Computed values

Crystal & Symmetry & Case & Method & Result \\
\hline
Al$_{3}$NiCoRu & No. 99 & +2% biaxial strain in (110), no Poisson relaxation & HSE & DOS near E$_{F}$ (about ±0.2 eV) 0.200 states/eV per atom; strain energy 13.64 meV/atom; mean in-plane stress (negative in compression) 8.563 GPa \\
Al$_{3}$CuLa$_{2}$ & No. 8 & - & HSE12s & DOS near E$_{F}$ (about ±0.2 eV) 0.388 states/eV per atom \\
Zr2Al & I4/mcm & +4.5% uniaxial strain along [100] & GGA-PBEsol & DOS near E$_{F}$ (about ±0.2 eV) 1.135 states/eV per atom; strain energy 10.62 meV/atom; σ (uniaxial, tension positive) 4.058 GPa \\
SnSi$_{4}$C & No. 44 & - & GGA-PBEsol & DOS near E$_{F}$ (about ±0.2 eV) 0.243 states/eV per atom \\
WTaSe$_{3}$Te & No. 156 & - & TASK & DOS near E$_{F}$ (about ±0.2 eV) 0.437 states/eV per atom \\
Pt$_{8}$Re & No. 139 & - & LDA & DOS near E$_{F}$ (about ±0.2 eV) 1.251 states/eV per atom \\
MgAgSr$_{2}$ & No. 38 & - & HSE & DOS near E$_{F}$ (about ±0.2 eV) 0.662 states/eV per atom; average v$_{F}$ 5.011 10⁵ m/s; modulus of rigidity (Hill average) 9.68 GPa; E$_{Hill}$ 25.25 GPa; Poisson's ratio (Voigt–Reuss–Hill average) 0.304; longitudinal acoustic velocity (polycrystalline average) 3.134 km/s \\
HfTiC & Pmn21 & - & BEEF-vdW & DOS near E$_{F}$ (about ±0.2 eV) 0.650 states/eV per atom \\